- Mg2Zn3S4Se (R3m): optB86b-vdW formation energy from the elements -1.09 eV atom⁻¹
- ZrTaSi2 (Pmm2), at 2.5 GPa: DFT-PBE mean density of states in a window of roughly ±0.4 eV centred on E_F 0.478 states/eV per atom